Simulation summary

| Formula | Symmetry | Theory | Reflectance dip wavelength [nm] | Reflectance at the dip [%] |
|---|---|---|---|---|
| La2Pd7Al12 | P-6, hexagonal | r²SCAN | 450 | 48 |
| Nb5Rh6Ga | Immm, orthorhombic | r²SCAN | 500 | 55 |
| ZrTi4Ni2 | Cmmm, orthorhombic | r²SCAN | 400 | 49 |
| MgCu2In2 | Pmmn, orthorhombic | r²SCAN | 580 | 59 |
| Li4Hg | I4/m, tetragonal | r²SCAN | 410 | 50 |
| V2H | C2/m, monoclinic | r²SCAN | 420 | 54 |
| MnRu | Pm-3m, cubic | r²SCAN | 520 | 52 |
| HfTi5N6 | C2/m, monoclinic | r²SCAN | 420 | 9 |
| BaSr5Mg6 | Cmmm, orthorhombic | r²SCAN | 660 | 51 |
| Zr5AuBi3 | P6_3/mcm, hexagonal | r²SCAN | 400 | 40 |
| ScZrRuRh | F-43m | r²SCAN | 420 | 39 |
| SrLaBi | P4/nmm, tetragonal | r²SCAN+rVV10 | 540 | 33 |